Calculated properties

Calculations on tetragonal Sr<sub>2</sub>Ir<sub>3</sub>PdGa<sub>4</sub> (No. 115) with r²SCAN yield a unscreened plasma energy of free electrons of 3.72 eV, a least unscreened plasma energy over polarisations of 3.07 eV, a lowest plasmon of 13.02 eV, a plasmonic quality −ε1/ε2 at 633 nm of 0.28, a sunlight absorbed by an opaque piece of 38 % and a daylight through a 10 nm film of 25 %.

Calculations on orthorhombic ScNiAl (No. 62) with r²SCAN yield a bulk modulus of 117 GPa.

With r²SCAN, we obtain for Sr2CuO2Cl2 (I4/mmm) a mean spins with what they induce (Cu) of 0.63 μB.

With r²SCAN, we obtain for tetragonal SrPd<sub>12</sub> (No. 139) a permittivity at 633 nm (ε1) of -7.9 and a permittivity at 633 nm (ε2) of 19.